First-principles data

## monoclinic Mg4S2SeTe [P2/m]
DFT-PBE results
ΔE relative to the Cmmm configuration: -24.18 meV per atom

## cubic VW [Pm-3m]
DFT-PBE results
remark: doubtful: it includes the strain energy of another functional's geometry
ΔE relative to the Cmmm configuration: -8.837 meV per atom